Relaxed structures from a DFT study of the reaction O-H* + VCl4 → O-VCl3* + HCl (first ligand exchange) on hydroxylated monoclinic HfO2(-111), with 2.3 terminal OH and 2.3 bridging OH per nm²

They can include metastable forms and reference structures, such as a clean host or a free molecule. Learned potentials proposed many of the starting structures, and made any amorphous part.

A slab (Cl4H12Hf36O78V, net moment 1 μB), relaxed in r2SCAN+rVV10 with the first 45 atoms held:
131
Lattice="11.8704 0 0 -4.9449 11.0328 0 0 0 27.5" pbc="T T F"
H 5.751 0.775 6.004
H 0.148 4.439 6
H 6.411 8.122 6.001
O 6.536 0.742 6.556
O 0.933 4.409 6.553
O 7.196 8.091 6.554
H 7.313 2.317 6.789
H 1.708 5.995 6.787
H -3.897 9.674 6.787
O 7.827 3.063 7.194
O 2.221 6.74 7.193
O -3.384 10.418 7.194
O 10.59 0.437 7.717
O 4.985 4.115 7.717
O -0.62 7.793 7.717
O 4.18 0.523 7.891
O -1.425 4.201 7.891
O 4.84 7.878 7.891
O 1.743 1.992 8.309
Hf 9.5 2.307 8.263
O 8.008 5.67 8.308
Hf 3.895 5.984 8.263
O 2.403 9.348 8.307
Hf -1.71 9.662 8.263
Hf 6.26 0.164 8.485
O 8.253 0.694 8.528
Hf 3.756 2.563 8.468
Hf 0.655 3.841 8.484
O 2.648 4.372 8.528
Hf -1.849 6.241 8.467
Hf 6.92 7.519 8.484
O -2.957 8.05 8.527
Hf 4.416 9.918 8.467
Hf 0.508 0.409 8.787
Hf 6.774 4.087 8.787
Hf 1.168 7.764 8.787
O 5.817 2.115 9.188
O 0.213 5.793 9.187
O 6.478 9.47 9.187
O -0.555 2.245 9.378
O 5.71 5.923 9.378
O 0.105 9.6 9.378
O 8.502 3.201 9.728
O 2.897 6.879 9.728
O -2.708 10.556 9.728
O 3.699 2.779 10.435
O -1.902 6.44 10.432
O 4.362 10.118 10.437
O 6.609 0.147 10.789
O 1.016 3.828 10.792
O 7.274 7.518 10.798
O 0.205 0.29 10.943
O 6.467 3.985 10.946
O 0.861 7.653 10.935
Hf 5.485 1.99 11.309
Hf -0.103 5.647 11.291
Hf 6.144 9.335 11.294
Hf 0.386 9.635 11.541
O 4.217 0.412 11.599
Hf -0.262 2.28 11.552
O -1.375 4.086 11.606
Hf 5.991 5.967 11.587
O 4.879 7.771 11.607
O 9.636 1.665 11.673
Hf 8.518 3.475 11.739
O 4.031 5.369 11.712
O -1.604 9.037 11.667
Hf -2.696 10.862 11.744
Hf 2.905 7.18 11.751
Hf 8.354 0.118 11.983
Hf 2.77 3.792 12.005
Hf -2.842 7.468 11.97
O 1.764 1.793 12.347
O 8.055 5.461 12.327
O 2.412 9.157 12.345
O 7.242 1.952 12.488
O 1.643 5.636 12.506
O -3.991 9.307 12.554
O -1.05 6.684 12.832
O 4.53 2.981 12.862
O 5.213 10.319 12.874
O -0.288 2.536 13.582
O 6.064 6.32 13.62
O 0.337 9.872 13.573
O 8.832 3.511 13.903
O 3.201 7.253 13.935
O -2.404 10.874 13.895
O 8.013 0.005 14.054
O 2.397 3.629 14.09
O -3.176 7.342 14.074
Hf 7.784 5.318 14.424
Hf 1.471 1.688 14.509
Hf 2.102 9.062 14.501
O 5.59 1.373 14.723
O 0.004 5.065 14.733
Hf -3.613 9.294 14.714
Hf 7.582 1.918 14.818
Hf 1.996 5.601 14.794
Hf -1.091 6.889 14.789
Hf 5.148 10.601 14.83
Hf 4.483 3.207 14.864
O 6.517 3.761 14.884
O 0.254 0.084 14.988
O 0.902 7.45 14.998
O 6.304 8.738 15.003
Hf -0.604 10.84 15.05
Hf -1.251 3.472 15.06
Hf 4.926 7.191 15.108
O 4.085 5.239 15.178
O 9.669 1.562 15.399
O -1.626 8.926 15.445
O -2.313 5.362 15.496
O 3.898 9.093 15.509
O 3.246 1.622 15.573
O 0.427 2.708 16.101
O 1.044 10.052 16.092
O 6.779 6.181 16.161
H 0.961 3.444 16.507
H 1.576 10.8 16.505
O 7.275 1.196 16.682
O 1.783 4.977 16.696
O -3.721 8.968 16.957
H 2.55 4.96 17.278
H -2.872 8.708 17.334
H 7.929 1.332 17.371
H 7.451 8.513 17.454
V 6.403 5.48 17.647
Cl 4.468 7.007 17.647
Cl 4.938 3.699 17.698
Cl 8.143 4.051 17.859
Cl 7.19 6.738 19.297

A slab (Cl4H12Hf36O78V, net moment 1 μB), relaxed in r2SCAN+rVV10 with the first 45 atoms held:
131
Lattice="11.8704 0 0 -4.9449 11.0328 0 0 0 27.5" pbc="T T F"
H 5.751 0.775 6.004
H 0.148 4.439 6
H 6.411 8.122 6.001
O 6.536 0.742 6.556
O 0.933 4.409 6.553
O 7.196 8.091 6.554
H 7.313 2.317 6.789
H 1.708 5.995 6.787
H -3.897 9.674 6.787
O 7.827 3.063 7.194
O 2.221 6.74 7.193
O -3.384 10.418 7.194
O 10.59 0.437 7.717
O 4.985 4.115 7.717
O -0.62 7.793 7.717
O 4.18 0.523 7.891
O -1.425 4.201 7.891
O 4.84 7.878 7.891
O 1.743 1.992 8.309
Hf 9.5 2.307 8.263
O 8.008 5.67 8.308
Hf 3.895 5.984 8.263
O 2.403 9.348 8.307
Hf -1.71 9.662 8.263
Hf 6.26 0.164 8.485
O 8.253 0.694 8.528
Hf 3.756 2.563 8.468
Hf 0.655 3.841 8.484
O 2.648 4.372 8.528
Hf -1.849 6.241 8.467
Hf 6.92 7.519 8.484
O -2.957 8.05 8.527
Hf 4.416 9.918 8.467
Hf 0.508 0.409 8.787
Hf 6.774 4.087 8.787
Hf 1.168 7.764 8.787
O 5.817 2.115 9.188
O 0.213 5.793 9.187
O 6.478 9.47 9.187
O -0.555 2.245 9.378
O 5.71 5.923 9.378
O 0.105 9.6 9.378
O 8.502 3.201 9.728
O 2.897 6.879 9.728
O -2.708 10.556 9.728
O 3.699 2.779 10.435
O -1.903 6.44 10.432
O 4.362 10.118 10.437
O 6.609 0.148 10.789
O 1.017 3.828 10.791
O 7.274 7.518 10.798
O 0.204 0.29 10.943
O 6.468 3.985 10.946
O 0.861 7.653 10.935
Hf 5.485 1.991 11.31
Hf -0.103 5.647 11.291
Hf 6.144 9.335 11.294
Hf 0.386 9.635 11.541
O 4.217 0.413 11.599
Hf -0.262 2.28 11.552
O -1.375 4.086 11.606
Hf 5.991 5.967 11.587
O 4.879 7.771 11.606
O 9.636 1.665 11.673
Hf 8.518 3.475 11.739
O 4.031 5.369 11.711
O -1.603 9.037 11.667
Hf -2.696 10.862 11.745
Hf 2.905 7.18 11.751
Hf 8.354 0.118 11.983
Hf 2.77 3.792 12.005
Hf -2.842 7.468 11.97
O 1.764 1.793 12.346
O 8.055 5.461 12.328
O 2.412 9.157 12.345
O 7.243 1.952 12.487
O 1.643 5.636 12.506
O -3.991 9.307 12.554
O -1.051 6.684 12.832
O 4.531 2.982 12.862
O 5.213 10.319 12.874
O -0.287 2.536 13.581
O 6.064 6.321 13.62
O 0.338 9.872 13.573
O 8.832 3.51 13.902
O 3.201 7.254 13.935
O -2.404 10.874 13.895
O 8.013 0.005 14.054
O 2.397 3.629 14.09
O -3.176 7.342 14.075
Hf 7.784 5.319 14.423
Hf 1.471 1.689 14.509
Hf 2.102 9.062 14.5
O 5.59 1.373 14.721
O 0.003 5.065 14.732
Hf -3.613 9.294 14.715
Hf 7.583 1.919 14.815
Hf 1.996 5.601 14.793
Hf -1.092 6.888 14.79
Hf 5.147 10.6 14.829
Hf 4.484 3.209 14.866
O 6.518 3.762 14.884
O 0.254 0.085 14.987
O 0.902 7.45 14.998
O 6.304 8.739 15.003
Hf -0.604 10.842 15.049
Hf -1.251 3.471 15.059
Hf 4.926 7.192 15.107
O 4.084 5.24 15.175
O 9.669 1.562 15.398
O -1.625 8.926 15.445
O -2.315 5.36 15.499
O 3.898 9.093 15.509
O 3.247 1.622 15.573
O 0.428 2.708 16.1
O 1.045 10.054 16.093
O 6.773 6.182 16.161
H 0.961 3.444 16.506
H 1.576 10.799 16.507
O 7.274 1.208 16.682
O 1.782 4.974 16.694
O -3.715 8.973 16.958
H 2.55 4.954 17.276
H -2.859 8.719 17.323
H 7.926 1.35 17.372
H 7.467 8.515 17.467
Cl 4.457 7.007 17.647
Cl 4.934 3.703 17.692
V 6.396 5.492 17.652
Cl 8.13 4.064 17.886
Cl 7.188 6.779 19.282

A slab (Cl4H12Hf36O78V, net moment 1 μB), relaxed in r2SCAN+rVV10 with the first 45 atoms held:
131
Lattice="11.8704 0 0 -4.9449 11.0328 0 0 0 27.5" pbc="T T F"
H 5.751 0.775 6.004
H 0.148 4.439 6
H 6.411 8.122 6.001
O 6.536 0.742 6.556
O 0.933 4.409 6.553
O 7.196 8.091 6.554
H 7.313 2.317 6.789
H 1.708 5.995 6.787
H -3.897 9.674 6.787
O 7.827 3.063 7.194
O 2.221 6.74 7.193
O -3.384 10.418 7.194
O 10.59 0.437 7.717
O 4.985 4.115 7.717
O -0.62 7.793 7.717
O 4.18 0.523 7.891
O -1.425 4.201 7.891
O 4.84 7.878 7.891
O 1.743 1.992 8.309
Hf 9.5 2.307 8.263
O 8.008 5.67 8.308
Hf 3.895 5.984 8.263
O 2.403 9.348 8.307
Hf -1.71 9.662 8.263
Hf 6.26 0.164 8.485
O 8.253 0.694 8.528
Hf 3.756 2.563 8.468
Hf 0.655 3.841 8.484
O 2.648 4.372 8.528
Hf -1.849 6.241 8.467
Hf 6.92 7.519 8.484
O -2.957 8.05 8.527
Hf 4.416 9.918 8.467
Hf 0.508 0.409 8.787
Hf 6.774 4.087 8.787
Hf 1.168 7.764 8.787
O 5.817 2.115 9.188
O 0.213 5.793 9.187
O 6.478 9.47 9.187
O -0.555 2.245 9.378
O 5.71 5.923 9.378
O 0.105 9.6 9.378
O 8.502 3.201 9.728
O 2.897 6.879 9.728
O -2.708 10.556 9.728
O 3.705 2.763 10.437
O -1.904 6.458 10.427
O 4.361 10.129 10.438
O 6.62 0.162 10.81
O 1.012 3.817 10.785
O 7.273 7.514 10.781
O 0.2 0.301 10.939
O 6.469 3.967 10.944
O 0.866 7.666 10.944
Hf 5.488 1.978 11.294
Hf -0.11 5.659 11.289
Hf 6.152 9.333 11.299
Hf -0.271 2.278 11.548
Hf 5.999 5.958 11.541
O 4.223 0.412 11.602
O -1.384 4.093 11.579
O 4.881 7.766 11.596
Hf 0.39 9.648 11.595
O 9.613 1.683 11.689
Hf 8.52 3.514 11.737
O 4.03 5.339 11.685
Hf 2.906 7.158 11.746
O -1.572 9.047 11.708
Hf -2.697 10.854 11.757
Hf 8.374 0.106 11.998
Hf 2.751 3.789 11.988
Hf -2.849 7.482 11.977
O 8.037 5.484 12.323
O 1.762 1.79 12.356
O 2.434 9.139 12.355
O 1.629 5.624 12.482
O -3.968 9.318 12.498
O 7.232 1.959 12.556
O -1.061 6.675 12.83
O 4.544 2.934 12.874
O 5.2 10.341 12.865
O -0.281 2.571 13.57
O 5.997 6.247 13.558
O 0.433 9.995 13.642
O 8.83 3.566 13.886
O 3.2 7.168 13.896
O -2.389 10.9 13.953
O 2.422 3.683 14.067
O -3.198 7.329 14.059
O 3.071 11.011 14.105
Hf 1.45 1.692 14.505
Hf 7.751 5.39 14.487
Hf 2.151 9.006 14.47
Hf 7.631 1.981 14.69
O 0 5.064 14.72
Hf 4.497 3.241 14.826
Hf 1.986 5.598 14.813
Hf -1.109 6.893 14.791
O 6.273 8.74 14.76
Hf -3.608 9.278 14.806
Hf 5.147 10.547 14.84
O 6.5 3.806 14.859
O 0.237 0.096 14.988
Hf -1.258 3.495 15.05
Hf 5.017 7.139 15.037
O 0.913 7.453 14.991
O 5.691 1.423 15.096
Hf -0.656 10.861 15.161
O 9.646 1.553 15.3
O -1.511 8.885 15.256
O 4.07 5.239 15.413
O 3.252 1.716 15.502
O 3.927 8.95 15.507
O -2.332 5.353 15.558
O 0.4 2.715 16.1
O 6.698 6.374 16.092
O 1.247 10.04 16.183
H 0.919 3.451 16.522
H 7.219 7.105 16.514
O 1.687 5.009 16.726
O -3.839 8.676 16.713
O 7.957 2.624 16.829
H 8.434 1.893 17.28
H 2.422 5.009 17.344
H -3.091 8.74 17.316
H 7.188 2.795 17.402
Cl -1.144 10.597 17.677
V 1.324 10.513 17.826
Cl 3.614 10.817 17.899
Cl 5.976 1.5 18.799
Cl 1.31 8.828 19.187

A slab (Cl4H12Hf36O78V, net moment 1 μB), relaxed in r2SCAN+rVV10 with the first 45 atoms held:
131
Lattice="11.8704 0 0 -4.9449 11.0328 0 0 0 27.5" pbc="T T F"
H 5.751 0.775 6.004
H 0.148 4.439 6
H 6.411 8.122 6.001
O 6.536 0.742 6.556
O 0.933 4.409 6.553
O 7.196 8.091 6.554
H 7.313 2.317 6.789
H 1.708 5.995 6.787
H -3.897 9.674 6.787
O 7.827 3.063 7.194
O 2.221 6.74 7.193
O -3.384 10.418 7.194
O 10.59 0.437 7.717
O 4.985 4.115 7.717
O -0.62 7.793 7.717
O 4.18 0.523 7.891
O -1.425 4.201 7.891
O 4.84 7.878 7.891
O 1.743 1.992 8.309
Hf 9.5 2.307 8.263
O 8.008 5.67 8.308
Hf 3.895 5.984 8.263
O 2.403 9.348 8.307
Hf -1.71 9.662 8.263
Hf 6.26 0.164 8.485
O 8.253 0.694 8.528
Hf 3.756 2.563 8.468
Hf 0.655 3.841 8.484
O 2.648 4.372 8.528
Hf -1.849 6.241 8.467
Hf 6.92 7.519 8.484
O -2.957 8.05 8.527
Hf 4.416 9.918 8.467
Hf 0.508 0.409 8.787
Hf 6.774 4.087 8.787
Hf 1.168 7.764 8.787
O 5.817 2.116 9.188
O 0.213 5.793 9.187
O 6.478 9.47 9.187
O -0.556 2.245 9.378
O 5.71 5.923 9.378
O 0.104 9.6 9.378
O 8.502 3.201 9.728
O 2.897 6.879 9.728
O -2.708 10.556 9.728
O 3.699 2.779 10.435
O -1.903 6.44 10.432
O 4.362 10.117 10.436
O 6.609 0.147 10.789
O 1.016 3.828 10.791
O 7.274 7.517 10.797
O 0.205 0.29 10.942
O 6.468 3.985 10.946
O 0.861 7.653 10.935
Hf 5.485 1.99 11.309
Hf -0.103 5.647 11.291
Hf 6.144 9.335 11.294
Hf 0.386 9.635 11.541
O 4.217 0.412 11.598
Hf -0.262 2.28 11.553
O -1.375 4.086 11.606
Hf 5.991 5.967 11.587
O 4.879 7.771 11.607
O 9.636 1.665 11.673
Hf 8.517 3.475 11.739
O 4.031 5.369 11.711
O -1.604 9.037 11.667
Hf -2.697 10.863 11.744
Hf 2.905 7.18 11.751
Hf 8.354 0.118 11.983
Hf 2.77 3.792 12.005
Hf -2.842 7.468 11.97
O 1.764 1.793 12.347
O 8.055 5.461 12.327
O 2.412 9.156 12.345
O 7.242 1.952 12.488
O 1.643 5.636 12.506
O -3.991 9.307 12.553
O -1.05 6.684 12.832
O 4.53 2.981 12.862
O 5.213 10.319 12.874
O -0.288 2.536 13.582
O 6.064 6.32 13.62
O 0.337 9.872 13.573
O 8.832 3.51 13.902
O 3.201 7.253 13.935
O -2.404 10.873 13.895
O 8.013 0.005 14.054
O 2.397 3.629 14.09
O -3.176 7.343 14.073
Hf 7.784 5.318 14.424
Hf 1.47 1.688 14.509
Hf 2.102 9.062 14.502
O 5.59 1.373 14.723
O 0.004 5.065 14.733
Hf -3.613 9.294 14.714
Hf 7.583 1.918 14.817
Hf 1.997 5.6 14.794
Hf -1.091 6.889 14.789
Hf 5.147 10.6 14.829
Hf 4.484 3.207 14.865
O 6.517 3.76 14.882
O 0.254 0.085 14.987
O 0.902 7.45 14.998
O 6.304 8.739 15.003
Hf -1.252 3.472 15.061
Hf 4.927 7.191 15.108
Hf -0.604 10.84 15.05
O 4.085 5.239 15.178
O 9.668 1.561 15.399
O -1.627 8.926 15.446
O -2.313 5.362 15.496
O 3.898 9.093 15.51
O 3.246 1.621 15.573
O 0.428 2.708 16.1
O 1.045 10.053 16.091
O 6.78 6.18 16.16
H 0.961 3.443 16.507
H 1.578 10.803 16.502
O 7.274 1.193 16.681
O 1.784 4.977 16.696
O -3.724 8.972 16.957
H 2.552 4.961 17.278
H -2.878 8.705 17.335
H 7.927 1.329 17.372
H 7.444 8.517 17.448
V 6.405 5.479 17.648
Cl 4.941 3.697 17.695
Cl 4.472 7.007 17.65
Cl 8.144 4.046 17.854
Cl 7.201 6.736 19.294

A slab (Cl3H11Hf36O78V, net moment 1 μB), relaxed in r2SCAN+rVV10 with the first 45 atoms held:
129
Lattice="11.8704 0 0 -4.9449 11.0328 0 0 0 27.5" pbc="T T F"
H 5.751 0.775 6.004
H 0.148 4.439 6
H 6.411 8.122 6.001
O 6.536 0.742 6.556
O 0.933 4.409 6.553
O 7.196 8.091 6.554
H 7.313 2.317 6.789
H 1.708 5.995 6.787
H -3.897 9.674 6.787
O 7.827 3.063 7.194
O 2.221 6.74 7.193
O -3.384 10.418 7.194
O 10.59 0.437 7.717
O 4.985 4.115 7.717
O -0.62 7.793 7.717
O 4.18 0.523 7.891
O -1.425 4.201 7.891
O 4.84 7.878 7.891
O 1.743 1.992 8.309
Hf 9.5 2.307 8.263
O 8.008 5.67 8.308
Hf 3.895 5.984 8.263
O 2.403 9.348 8.307
Hf -1.71 9.662 8.263
Hf 6.26 0.164 8.485
O 8.253 0.694 8.528
Hf 3.756 2.563 8.468
Hf 0.655 3.841 8.484
O 2.648 4.372 8.528
Hf -1.849 6.241 8.467
Hf 6.92 7.519 8.484
O -2.957 8.05 8.527
Hf 4.416 9.918 8.467
Hf 0.508 0.409 8.787
Hf 6.774 4.087 8.787
Hf 1.168 7.764 8.787
O 5.817 2.115 9.188
O 0.213 5.793 9.187
O 6.478 9.47 9.187
O -0.555 2.245 9.378
O 5.71 5.923 9.378
O 0.105 9.6 9.378
O 8.502 3.201 9.728
O 2.897 6.879 9.728
O -2.708 10.556 9.728
O 3.696 2.76 10.428
O -1.91 6.448 10.438
O 4.364 10.12 10.436
O 6.607 0.139 10.789
O 1.005 3.823 10.784
O 7.285 7.515 10.804
O 0.21 0.289 10.944
O 6.474 3.983 10.937
O 0.861 7.662 10.942
Hf 5.493 1.976 11.29
Hf -0.12 5.659 11.306
Hf 6.151 9.332 11.295
Hf -0.267 2.274 11.539
Hf 5.999 5.963 11.542
O 4.223 0.413 11.622
O -1.382 4.083 11.609
O 4.884 7.774 11.602
Hf 0.385 9.634 11.586
O 9.628 1.669 11.667
Hf 8.513 3.483 11.75
O 4.025 5.37 11.671
Hf 2.9 7.182 11.748
O -1.596 9.033 11.688
Hf -2.686 10.853 11.752
Hf 8.357 0.117 11.983
Hf 2.756 3.811 11.964
Hf -2.824 7.45 12.011
O 1.777 1.788 12.351
O 8.04 5.467 12.363
O 2.418 9.159 12.358
O 7.23 1.94 12.488
O 1.632 5.641 12.485
O -3.974 9.307 12.556
O 4.558 3.023 12.822
O -1.062 6.653 12.867
O 5.212 10.339 12.86
O -0.282 2.527 13.565
O 6 6.256 13.572
O 0.335 9.874 13.627
O 8.799 3.473 13.894
O 3.211 7.202 13.907
O 2.419 3.694 14.039
O -2.378 10.871 13.953
O -3.148 7.343 14.136
O 3.09 11.023 14.078
Hf 1.471 1.701 14.495
Hf 7.736 5.331 14.489
Hf 2.107 9.038 14.501
O 5.598 1.415 14.747
O -0.007 5.044 14.748
Hf -3.634 9.309 14.728
Hf 7.596 1.918 14.814
Hf 4.497 3.262 14.776
Hf 1.988 5.606 14.798
O 6.283 8.758 14.829
Hf 5.143 10.57 14.821
Hf -1.095 6.813 14.894
O 0.251 0.093 14.991
Hf -1.266 3.434 15.038
O 6.514 3.775 14.974
Hf 4.994 7.152 15.036
O 0.905 7.435 14.958
Hf -0.589 10.92 15.146
O 9.674 1.55 15.415
O 4.068 5.267 15.391
O 3.264 1.768 15.485
O 9.498 5.24 15.518
O -1.572 8.926 15.534
O 3.926 9.013 15.553
O 0.429 2.703 16.081
O 6.666 6.334 16.101
O 1.148 10.069 16.07
H 0.942 3.452 16.493
H 7.176 6.962 16.634
H 1.641 10.774 16.554
O 7.313 1.383 16.742
O 1.724 4.971 16.702
O -3.749 8.773 16.834
H 8.064 1.39 17.341
H 2.476 4.95 17.299
V -2.204 8.811 17.461
Cl -0.959 6.895 17.558
Cl -1.368 10.928 17.672
Cl -2.535 8.705 19.658

A slab (Cl3H11Hf36O78V, net moment 1 μB), relaxed in r2SCAN+rVV10 with the first 45 atoms held:
129
Lattice="11.8704 0 0 -4.9449 11.0328 0 0 0 27.5" pbc="T T F"
H 5.751 0.775 6.004
H 0.148 4.439 6
H 6.411 8.122 6.001
O 6.536 0.742 6.556
O 0.933 4.409 6.553
O 7.196 8.091 6.554
H 7.313 2.317 6.789
H 1.708 5.995 6.787
H -3.897 9.674 6.787
O 7.827 3.063 7.194
O 2.221 6.74 7.193
O -3.384 10.418 7.194
O 10.59 0.437 7.717
O 4.985 4.115 7.717
O -0.62 7.793 7.717
O 4.18 0.523 7.891
O -1.425 4.201 7.891
O 4.84 7.878 7.891
O 1.743 1.992 8.309
Hf 9.5 2.307 8.263
O 8.008 5.67 8.308
Hf 3.895 5.984 8.263
O 2.403 9.348 8.307
Hf -1.71 9.662 8.263
Hf 6.26 0.164 8.485
O 8.253 0.694 8.528
Hf 3.756 2.563 8.468
Hf 0.655 3.841 8.484
O 2.648 4.372 8.528
Hf -1.849 6.241 8.467
Hf 6.92 7.519 8.484
O -2.957 8.05 8.527
Hf 4.416 9.918 8.467
Hf 0.508 0.409 8.787
Hf 6.774 4.087 8.787
Hf 1.168 7.764 8.787
O 5.817 2.115 9.188
O 0.213 5.793 9.187
O 6.478 9.47 9.187
O -0.555 2.245 9.378
O 5.71 5.923 9.378
O 0.105 9.6 9.378
O 8.502 3.201 9.728
O 2.897 6.879 9.728
O -2.708 10.556 9.728
O 3.696 2.766 10.43
O -1.909 6.447 10.437
O 4.365 10.123 10.436
O 6.607 0.141 10.789
O 1.008 3.82 10.785
O 7.286 7.516 10.802
O 0.211 0.289 10.945
O 6.473 3.983 10.938
O 0.86 7.663 10.942
Hf 5.492 1.978 11.29
Hf -0.116 5.656 11.303
Hf 6.15 9.332 11.295
Hf -0.267 2.274 11.54
Hf 5.998 5.965 11.543
O 4.222 0.413 11.618
O -1.38 4.081 11.608
O 4.882 7.774 11.595
Hf 0.386 9.635 11.585
O 9.63 1.669 11.668
Hf 8.513 3.482 11.749
O 4.026 5.371 11.681
Hf 2.899 7.182 11.749
O -1.595 9.03 11.689
Hf -2.685 10.849 11.75
Hf 8.357 0.117 11.983
Hf 2.755 3.813 11.975
Hf -2.826 7.449 12.007
O 1.781 1.786 12.352
O 8.042 5.465 12.361
O 2.419 9.162 12.355
O 7.231 1.941 12.487
O 1.632 5.642 12.482
O -3.975 9.306 12.556
O 4.55 3.016 12.826
O -1.064 6.645 12.863
O 5.213 10.337 12.861
O -0.276 2.526 13.568
O 6.018 6.284 13.567
O 0.337 9.879 13.625
O 8.809 3.472 13.891
O 3.21 7.217 13.911
O -2.374 10.865 13.951
O 2.403 3.689 14.057
O -3.143 7.347 14.134
O 3.095 11.025 14.079
Hf 1.483 1.694 14.486
Hf 7.735 5.332 14.486
Hf 2.111 9.042 14.5
Hf -3.633 9.308 14.728
O 5.607 1.408 14.753
Hf 7.601 1.917 14.817
Hf 4.5 3.258 14.779
O -0.004 5.045 14.769
Hf 2.005 5.618 14.814
O 6.287 8.76 14.836
Hf 5.147 10.57 14.823
Hf -1.093 6.814 14.879
O 0.897 7.442 14.938
O 0.255 0.095 14.991
Hf -1.266 3.438 15.032
O 6.522 3.771 14.962
Hf 4.995 7.15 15.04
Hf -0.584 10.919 15.148
O 4.096 5.248 15.314
O 9.683 1.554 15.42
O 3.266 1.757 15.484
O 9.497 5.242 15.514
O -1.57 8.92 15.545
O 3.931 9.018 15.554
O 0.442 2.701 16.094
O 6.667 6.328 16.099
O 1.149 10.063 16.075
H 0.98 3.39 16.532
H 1.643 10.768 16.559
O 7.321 1.38 16.744
H 7.171 6.941 16.653
O 1.866 5.241 16.764
O -3.749 8.788 16.845
H 8.071 1.388 17.344
H 1.159 5.574 17.324
V -2.205 8.819 17.464
Cl -0.972 6.871 17.568
Cl -1.373 10.93 17.676
Cl -2.515 8.704 19.663

A slab (Cl3H11Hf36O78V, net moment 1 μB), relaxed in r2SCAN+rVV10 with the first 45 atoms held:
129
Lattice="11.8704 0 0 -4.9449 11.0328 0 0 0 27.5" pbc="T T F"
H 5.751 0.775 6.004
H 0.148 4.439 6
H 6.411 8.122 6.001
O 6.536 0.742 6.556
O 0.933 4.409 6.553
O 7.196 8.091 6.554
H 7.313 2.317 6.789
H 1.708 5.995 6.787
H -3.897 9.674 6.787
O 7.827 3.063 7.194
O 2.221 6.74 7.193
O -3.384 10.418 7.194
O 10.59 0.437 7.717
O 4.985 4.115 7.717
O -0.62 7.793 7.717
O 4.18 0.523 7.891
O -1.425 4.201 7.891
O 4.84 7.878 7.891
O 1.743 1.992 8.309
Hf 9.5 2.307 8.263
O 8.008 5.67 8.308
Hf 3.895 5.984 8.263
O 2.403 9.348 8.307
Hf -1.71 9.662 8.263
Hf 6.26 0.164 8.485
O 8.253 0.694 8.528
Hf 3.756 2.563 8.468
Hf 0.655 3.841 8.484
O 2.648 4.372 8.528
Hf -1.849 6.241 8.467
Hf 6.92 7.519 8.484
O -2.957 8.05 8.527
Hf 4.416 9.918 8.467
Hf 0.508 0.409 8.787
Hf 6.774 4.087 8.787
Hf 1.168 7.764 8.787
O 5.817 2.116 9.188
O 0.213 5.793 9.187
O 6.478 9.47 9.187
O -0.556 2.245 9.378
O 5.71 5.923 9.378
O 0.104 9.6 9.378
O 8.502 3.201 9.728
O 2.897 6.879 9.728
O -2.708 10.556 9.728
O 3.696 2.759 10.428
O -1.91 6.448 10.438
O 4.364 10.12 10.436
O 6.607 0.139 10.789
O 1.005 3.822 10.783
O 7.286 7.515 10.804
O 0.21 0.289 10.944
O 6.474 3.983 10.937
O 0.861 7.662 10.941
Hf 5.493 1.976 11.29
Hf -0.12 5.658 11.306
Hf 6.151 9.332 11.295
Hf -0.267 2.274 11.539
Hf 5.999 5.963 11.542
O 4.223 0.413 11.622
O -1.382 4.083 11.608
O 4.884 7.774 11.602
Hf 0.385 9.634 11.586
O 9.628 1.669 11.667
Hf 8.513 3.483 11.75
O 4.025 5.37 11.671
Hf 2.9 7.182 11.748
O -1.596 9.032 11.687
Hf -2.686 10.852 11.752
Hf 8.357 0.116 11.983
Hf 2.756 3.811 11.964
Hf -2.825 7.45 12.011
O 1.777 1.788 12.351
O 8.04 5.467 12.363
O 2.418 9.159 12.357
O 7.23 1.94 12.487
O 1.632 5.641 12.484
O -3.974 9.306 12.556
O 4.557 3.024 12.822
O -1.062 6.653 12.867
O 5.211 10.339 12.859
O -0.282 2.527 13.564
O 6 6.256 13.572
O 0.335 9.874 13.627
O 8.799 3.472 13.894
O 3.212 7.202 13.907
O 2.418 3.694 14.038
O -2.378 10.87 13.953
O -3.148 7.343 14.136
O 3.09 11.023 14.078
Hf 1.471 1.701 14.495
Hf 7.736 5.33 14.489
Hf 2.107 9.038 14.501
O 5.598 1.415 14.747
O -0.007 5.043 14.746
Hf -3.634 9.309 14.729
Hf 7.595 1.918 14.814
Hf 4.497 3.262 14.775
Hf 1.988 5.606 14.797
O 6.282 8.758 14.827
Hf 5.143 10.57 14.821
Hf -1.095 6.812 14.893
O 0.251 0.094 14.989
Hf -1.267 3.434 15.039
O 6.513 3.775 14.973
Hf 4.994 7.152 15.036
O 0.905 7.434 14.957
Hf -0.589 10.92 15.146
O 9.674 1.55 15.414
O 4.068 5.267 15.391
O 3.264 1.769 15.483
O 9.498 5.239 15.517
O -1.572 8.926 15.535
O 3.926 9.013 15.553
O 0.428 2.703 16.081
O 6.667 6.334 16.1
O 1.149 10.068 16.069
H 0.942 3.451 16.493
H 7.176 6.96 16.636
H 1.64 10.772 16.556
O 7.313 1.386 16.742
O 1.724 4.97 16.701
O -3.75 8.773 16.834
H 8.062 1.394 17.343
H 2.475 4.949 17.3
V -2.204 8.812 17.461
Cl -0.961 6.895 17.558
Cl -1.368 10.929 17.672
Cl -2.533 8.706 19.66
